First-principles data

## MoCu6Al (space group P4/mmm), on the lattice of MoNi6Al
r2SCAN+rVV10 results
density of electronic states g(E) within roughly 0.2 eV on either side of the Fermi level: 0.610 states/eV per atom

## AlGa$_4$N$_4$Sb (space group R3m)
TPSS results
density of electronic states g(E) within roughly 0.2 eV on either side of the Fermi level: 0.115 states/eV per atom

## AuCoRh$_2$ (space group I-4m2)
PBEsol+SOC results
density of electronic states g(E) within roughly 0.2 eV on either side of the Fermi level: 1.724 states/eV per atom
maximum spin magnetic moment on a single atom: 1.932 μB
max. abs. orbital moment on a single atom: 0.121 μB

## CaIn$_5$Li (space group P4/mmm)
r2SCAN results
density of electronic states g(E) within roughly 0.2 eV on either side of the Fermi level: 0.447 states/eV per atom

## IrPt2Pd (space group P4/mmm)
r2SCAN results
density of electronic states g(E) within roughly 0.2 eV on either side of the Fermi level: 1.608 states/eV per atom
Fermi-surface average of v$_F$: 3.069 10⁵ m/s

## Pt$_5$Ta (space group C2/m), +3% (001) biaxial strain
HSE06 results
density of electronic states g(E) within roughly 0.2 eV on either side of the Fermi level: 0.454 states/eV per atom
strain-induced change in total energy: 27.69 meV per atom
avg. in-plane stress (+ = tension): 9.129 GPa

## GaNZr$_2$ (space group P6$_3$/mmc)
r2SCAN+D3(BJ)-ATM results
density of electronic states g(E) within roughly 0.2 eV on either side of the Fermi level: 0.311 states/eV per atom

## γ-MoC (space group P-6m2), +1% biaxial strain in the (0001) plane
r2SCAN results
density of electronic states g(E) within roughly 0.2 eV on either side of the Fermi level: 0.203 states/eV per atom
Fermi-surface average of v$_F$: 5.764 10⁵ m/s
strain-induced change in total energy: 4.971 meV per atom
avg. in-plane stress (+ = tension): 7.563 GPa

## Sr2GaSi3 (space group Pmm2)
r2SCAN+SOC results
density of electronic states g(E) within roughly 0.2 eV on either side of the Fermi level: 0.407 states/eV per atom

## STeV (space group P3m1), constrained to the SnSTe lattice
TASK results
density of electronic states g(E) within roughly 0.2 eV on either side of the Fermi level: 0.888 states/eV per atom
electron spin polarization in an energy window around E$_F$: 53.58 %
maximum spin magnetic moment on a single atom: 2.222 μB

## AuGeSc (space group P6$_3$mc), uniaxially strained by -1% along [11-20]
MS-PBEl results
density of electronic states g(E) within roughly 0.2 eV on either side of the Fermi level: 0.324 states/eV per atom

## Ti3Sn (space group Pm-3m), +1% uniaxial strain along [111]
vdW-DF3-opt1 results
density of electronic states g(E) within roughly 0.2 eV on either side of the Fermi level: 1.486 states/eV per atom
strain-induced change in total energy: 1.098 meV per atom
uniaxial normal stress (compression negative): 2.103 GPa